{"formula": "NbSn2Te4Se2", "sg": "C2/m, #12", "xc": "rVV10", "density of states within about 0.4 eV of the Fermi level [states/eV per atom]": 0.608}
{"formula": "GaB5P6", "sg": "P1, #1", "case": "germanium atom occupying a boron lattice site (site 3 of 5), 1 out of 10", "xc": "PBEsol", "remark": "doubtful: it relaxed to a cell whose proportions differ from the given one's by over 8%", "density of states within about 0.4 eV of the Fermi level [states/eV per atom]": 0.129}
{"formula": "Mg-Sc-Zr compound Mg3Sc12Zr", "sg": "P4/mmm, #123", "case": "hafnium atom occupying a scandium lattice site (site 2 of 5), 1 out of 24", "xc": "HSE06", "density of states within about 0.4 eV of the Fermi level [states/eV per atom]": 1.013}
{"formula": "Zr-Al compound Zr5Al4", "sg": "P6_3/mcm, #193", "xc": "MS-B86bl", "density of states within about 0.4 eV of the Fermi level [states/eV per atom]": 0.838}
{"formula": "Ti4TaNb3C8", "sg": "C2/m", "xc": "BEEF-vdW", "density of states within about 0.4 eV of the Fermi level [states/eV per atom]": 0.318}
{"formula": "Ca2Rh4Sn3Sb (calcium rhodium tin antimonide)", "sg": "P-4m2, #115", "xc": "AM05", "density of states within about 0.4 eV of the Fermi level [states/eV per atom]": 0.522}
{"formula": "La-Y-Al compound LaYAl2", "sg": "Fm-3m, #225", "case": "lead atom occupying an aluminum lattice site, 1 out of 16", "xc": "HSE06", "density of states within about 0.4 eV of the Fermi level [states/eV per atom]": 0.339}
{"formula": "Co-Al compound CoAl4", "sg": "I4/mmm, #139", "case": "neutral aluminum vacancy defect (13-fold site), simulation box of 25 atoms", "xc": "PBEsol", "density of states within about 0.4 eV of the Fermi level [states/eV per atom]": 0.453}
{"formula": "TiPt4Pd3Si8 (titanium platinum palladium silicide)", "sg": "Pm, #6", "case": "neutral silicon vacancy defect (site 2 of 8), simulation box of 32 atoms", "xc": "r²SCAN", "density of states within about 0.4 eV of the Fermi level [states/eV per atom]": 0.355}
{"formula": "Y5Al3C4", "sg": "P4/mbm", "case": "B substituting for C (next to 2 Al), 6.25% B", "xc": "BEEF-vdW", "density of states within about 0.4 eV of the Fermi level [states/eV per atom]": 0.326}
{"formula": "enargite-type Cu3SbS4", "case": "gold atom occupying an antimony lattice site, 1 out of 4", "xc": "r²SCAN", "density of states within about 0.4 eV of the Fermi level [states/eV per atom]": 0.388}
{"formula": "In5NP3Sb", "sg": "Cm, #8", "xc": "r²SCAN", "density of states within about 0.4 eV of the Fermi level [states/eV per atom]": 0.077}